Ca2VO3 (Immm) was studied in r2SCAN+U shifted to the HSE06 gap, where its onset of direct absorption at 1 per μm equals 4.07 eV, its calculated onset above band gap equals 0.47 eV, its onset of direct absorption at 10 per μm equals 4.23 eV, its direct absorption at 589 nm equals 0.00 per μm and its efficiency of an ideal solar cell 0.5 μm thick by direct absorption equals 0.0 %. Cs₂FHO (P2₁/m) was studied in r2SCAN shifted to the HSE06 gap, where its onset of direct absorption at 1 per μm equals 5.70 eV, its calculated onset above band gap equals 0.25 eV, its onset of direct absorption at 10 per μm equals 6.88 eV, its direct absorption at 589 nm equals 0.00 per μm and its efficiency of an ideal solar cell 0.5 μm thick by direct absorption equals 0.0 %. F₆MnYb (P1̄) was studied in r2SCAN+U shifted to the HSE06 gap, where its onset of direct absorption at 1 per μm equals 3.47 eV, its calculated onset above band gap equals 0.15 eV, its onset of direct absorption at 10 per μm equals 3.58 eV, its direct absorption at 589 nm equals 0.00 per μm and its efficiency of an ideal solar cell 0.5 μm thick by direct absorption equals 1.3 %. Within r2SCAN shifted to the HSE06 gap, Hf₂N₂O (P1) is found to have an onset of direct absorption at 1 per μm of 3.60 eV, a calculated onset above band gap of 0.50 eV, an onset of direct absorption at 10 per μm of 4.20 eV, a direct absorption at 589 nm of 0.00 per μm and an efficiency of an ideal solar cell 0.5 μm thick by direct absorption of 1.3 %. Within r2SCAN shifted to the HSE06 gap, Na₃S₆SbSc₂ (C2/m) is found to have an onset of direct absorption at 1 per μm of 2.93 eV, a calculated onset above band gap of 0.37 eV, an onset of direct absorption at 10 per μm of 3.03 eV, a direct absorption at 589 nm of 0.00 per μm and an efficiency of an ideal solar cell 0.5 μm thick by direct absorption of 4.6 %. Within r2SCAN+rVV10 shifted to the HSE06 gap, ClHLi₂O (P4mm) is found to have an onset of direct absorption at 1 per μm of 7.13 eV, a calculated onset above band gap of 0.07 eV, an onset of direct absorption at 10 per μm of 7.79 eV, a direct absorption at 589 nm of 0.00 per μm and an efficiency of an ideal solar cell 0.5 μm thick by direct absorption of 0.0 %. SrCaCr2O8 (I-4m2) was studied in r2SCAN shifted to the HSE06 gap, where its onset of direct absorption at 1 per μm equals 3.98 eV, its calculated onset above band gap equals 0.19 eV, its onset of direct absorption at 10 per μm equals 4.30 eV, its direct absorption at 589 nm equals 0.00 per μm and its efficiency of an ideal solar cell 0.5 μm thick by direct absorption equals 0.0 %. Within r2SCAN+rVV10 shifted to the HSE06 gap, C₇H₁₄Ag₂N₄S₂ (P1̄) is found to have an onset of direct absorption at 1 per μm of 4.76 eV, a calculated onset above band gap of 0.52 eV, an onset of direct absorption at 10 per μm of 5.31 eV, a direct absorption at 589 nm of 0.00 per μm and an efficiency of an ideal solar cell 0.5 μm thick by direct absorption of 0.0 %. Tl3Mg2VF9 (P-3m1) was studied in r2SCAN+U shifted to the HSE06 gap, where its onset of direct absorption at 1 per μm equals 4.30 eV, its calculated onset above band gap equals 1.40 eV, its onset of direct absorption at 10 per μm equals 5.65 eV, its direct absorption at 589 nm equals 0.00 per μm and its efficiency of an ideal solar cell 0.5 μm thick by direct absorption equals 0.6 %. Within r2SCAN shifted to the HSE06 gap, Na8Ti5O14 (P-1) is found to have an onset of direct absorption at 1 per μm of 5.35 eV, a calculated onset above band gap of 0.02 eV, an onset of direct absorption at 10 per μm of 5.38 eV, a direct absorption at 589 nm of 0.00 per μm and an efficiency of an ideal solar cell 0.5 μm thick by direct absorption of 0.0 %. Within r2SCAN+rVV10 shifted to the HSE06 gap, C₁₄H₈Br₂F₂O₂ (P2₁/c) is found to have an onset of direct absorption at 1 per μm of 4.88 eV, a calculated onset above band gap of 0.00 eV, an onset of direct absorption at 10 per μm of 5.06 eV, a direct absorption at 589 nm of 0.00 per μm and an efficiency of an ideal solar cell 0.5 μm thick by direct absorption of 0.0 %. Within r2SCAN shifted to the HSE06 gap, BaO₃Te (P2₁/m) is found to have an onset of direct absorption at 1 per μm of 3.90 eV, a calculated onset above band gap of 0.01 eV, an onset of direct absorption at 10 per μm of 4.70 eV, a direct absorption at 589 nm of 0.00 per μm and an efficiency of an ideal solar cell 0.5 μm thick by direct absorption of 0.1 %. Ba₂Cs₃O₆Pu (C2/m) was studied in r2SCAN shifted to the HSE06 gap, where its onset of direct absorption at 1 per μm equals 4.09 eV, its calculated onset above band gap equals 1.01 eV, its onset of direct absorption at 10 per μm equals 5.14 eV, its direct absorption at 589 nm equals 0.00 per μm and its efficiency of an ideal solar cell 0.5 μm thick by direct absorption equals 0.5 %. C₈H₁₈Cl₆N₁₀P₆ (P1̄) was studied in r2SCAN+rVV10 shifted to the HSE06 gap, where its onset of direct absorption at 1 per μm equals 5.09 eV, its calculated onset above band gap equals 0.06 eV, its onset of direct absorption at 10 per μm equals 6.60 eV, its direct absorption at 589 nm equals 0.00 per μm and its efficiency of an ideal solar cell 0.5 μm thick by direct absorption equals 0.0 %. O₈S₂V (C2/m) was studied in r2SCAN+U+rVV10 shifted to the HSE06 gap, where its onset of direct absorption at 1 per μm equals 3.22 eV, its calculated onset above band gap equals 0.18 eV, its onset of direct absorption at 10 per μm equals 3.55 eV, its direct absorption at 589 nm equals 0.00 per μm and its efficiency of an ideal solar cell 0.5 μm thick by direct absorption equals 3.0 %. Within r2SCAN+rVV10 shifted to the HSE06 gap, C5H5ON3 (P-1) is found to have an onset of direct absorption at 1 per μm of 4.14 eV, a calculated onset above band gap of 0.43 eV, an onset of direct absorption at 10 per μm of 4.90 eV, a direct absorption at 589 nm of 0.00 per μm and an efficiency of an ideal solar cell 0.5 μm thick by direct absorption of 0.1 %. Within r2SCAN shifted to the HSE06 gap, Be₂F₈KTl₃ (P3̄m1) is found to have an onset of direct absorption at 1 per μm of 5.72 eV, a calculated onset above band gap of 0.05 eV, an onset of direct absorption at 10 per μm of 5.87 eV, a direct absorption at 589 nm of 0.00 per μm and an efficiency of an ideal solar cell 0.5 μm thick by direct absorption of 0.0 %. Within r2SCAN+U shifted to the HSE06 gap, BaVSi2O7 (Cmcm) is found to have an onset of direct absorption at 1 per μm of 5.50 eV, a calculated onset above band gap of 1.02 eV, an onset of direct absorption at 10 per μm of 7.23 eV, a direct absorption at 589 nm of 0.00 per μm and an efficiency of an ideal solar cell 0.5 μm thick by direct absorption of 0.0 %. Within r2SCAN shifted to the HSE06 gap, AgF₄H₂Rb (I222) is found to have an onset of direct absorption at 1 per μm of 5.78 eV, a calculated onset above band gap of 1.06 eV, an onset of direct absorption at 10 per μm of 8.24 eV, a direct absorption at 589 nm of 0.00 per μm and an efficiency of an ideal solar cell 0.5 μm thick by direct absorption of 0.0 %. La₂O₁₂S₃ (C2/c) was studied in r2SCAN shifted to the HSE06 gap, where its onset of direct absorption at 1 per μm equals 7.59 eV, its calculated onset above band gap equals 0.18 eV, its onset of direct absorption at 10 per μm equals 7.68 eV, its direct absorption at 589 nm equals 0.00 per μm and its efficiency of an ideal solar cell 0.5 μm thick by direct absorption equals 0.0 %. RaCa2In6O12 (P-6) was studied in r2SCAN shifted to the HSE06 gap, where its onset of direct absorption at 1 per μm equals 3.72 eV, its calculated onset above band gap equals 0.20 eV, its onset of direct absorption at 10 per μm equals 4.54 eV, its direct absorption at 589 nm equals 0.00 per μm and its efficiency of an ideal solar cell 0.5 μm thick by direct absorption equals 0.6 %. CCdFO₃Rb (P6̄m2) was studied in r2SCAN shifted to the HSE06 gap, where its onset of direct absorption at 1 per μm equals 5.35 eV, its calculated onset above band gap equals 1.76 eV, its onset of direct absorption at 10 per μm equals 6.06 eV, its direct absorption at 589 nm equals 0.00 per μm and its efficiency of an ideal solar cell 0.5 μm thick by direct absorption equals 0.0 %. NbO₆TlW (Imma) was studied in r2SCAN shifted to the HSE06 gap, where its onset of direct absorption at 1 per μm equals 4.44 eV, its calculated onset above band gap equals 0.27 eV, its onset of direct absorption at 10 per μm equals 4.64 eV, its direct absorption at 589 nm equals 0.00 per μm and its efficiency of an ideal solar cell 0.5 μm thick by direct absorption equals 0.0 %. Within r2SCAN+U shifted to the HSE06 gap, Ba₂CuF₁₄MgMn₂ (P1̄) is found to have an onset of direct absorption at 1 per μm of 3.71 eV, a calculated onset above band gap of 0.02 eV, an onset of direct absorption at 10 per μm of 6.67 eV, a direct absorption at 589 nm of 0.00 per μm and an efficiency of an ideal solar cell 0.5 μm thick by direct absorption of 0.5 %. BH₃NaO₁₀P₂V (C2/c) was studied in r2SCAN+U shifted to the HSE06 gap, where its onset of direct absorption at 1 per μm equals 4.82 eV, its calculated onset above band gap equals 1.34 eV, its onset of direct absorption at 10 per μm equals 5.48 eV, its direct absorption at 589 nm equals 0.00 per μm and its efficiency of an ideal solar cell 0.5 μm thick by direct absorption equals 0.0 %. Within r2SCAN+U shifted to the HSE06 gap, Mn5Si2O10 (P21/c) is found to have an onset of direct absorption at 1 per μm of 2.90 eV, a calculated onset above band gap of 0.04 eV, an onset of direct absorption at 10 per μm of 3.01 eV, a direct absorption at 589 nm of 0.00 per μm and an efficiency of an ideal solar cell 0.5 μm thick by direct absorption of 5.7 %. KLa(SO4)2·H2O (P3221) was studied in r2SCAN shifted to the HSE06 gap, where its onset of direct absorption at 1 per μm equals 7.67 eV, its calculated onset above band gap equals 0.01 eV, its onset of direct absorption at 10 per μm equals 7.76 eV, its direct absorption at 589 nm equals 0.00 per μm and its efficiency of an ideal solar cell 0.5 μm thick by direct absorption equals 0.0 %. BaH₆Mg₂ (P4/mmm) was studied in r2SCAN shifted to the HSE06 gap, where its onset of direct absorption at 1 per μm equals 3.98 eV, its calculated onset above band gap equals 0.51 eV, its onset of direct absorption at 10 per μm equals 5.59 eV, its direct absorption at 589 nm equals 0.00 per μm and its efficiency of an ideal solar cell 0.5 μm thick by direct absorption equals 0.0 %. RbGaCl4 (Pnma) was studied in r2SCAN+rVV10 shifted to the HSE06 gap, where its onset of direct absorption at 1 per μm equals 6.19 eV, its calculated onset above band gap equals 0.13 eV, its onset of direct absorption at 10 per μm equals 6.57 eV, its direct absorption at 589 nm equals 0.00 per μm and its efficiency of an ideal solar cell 0.5 μm thick by direct absorption equals 0.0 %. Br₂CuK (Cmcm) was studied in r2SCAN+rVV10 shifted to the HSE06 gap, where its onset of direct absorption at 1 per μm equals 3.22 eV, its calculated onset above band gap equals 0.10 eV, its onset of direct absorption at 10 per μm equals 4.45 eV, its direct absorption at 589 nm equals 0.00 per μm and its efficiency of an ideal solar cell 0.5 μm thick by direct absorption equals 2.6 %. C₁₈H₁₀Cl₂N₂O (P1̄) was studied in r2SCAN+rVV10 shifted to the HSE06 gap, where its onset of direct absorption at 1 per μm equals 3.93 eV, its calculated onset above band gap equals 0.04 eV, its onset of direct absorption at 10 per μm equals 4.14 eV, its direct absorption at 589 nm equals 0.00 per μm and its efficiency of an ideal solar cell 0.5 μm thick by direct absorption equals 0.1 %. Within r2SCAN+rVV10 shifted to the HSE06 gap, Cs₂S₄SmY (P2/m) (remark: 4f levels left out) is found to have an onset of direct absorption at 1 per μm of 3.49 eV, a calculated onset above band gap of 0.48 eV, an onset of direct absorption at 10 per μm of 3.69 eV, a direct absorption at 589 nm of 0.00 per μm and an efficiency of an ideal solar cell 0.5 μm thick by direct absorption of 1.3 %.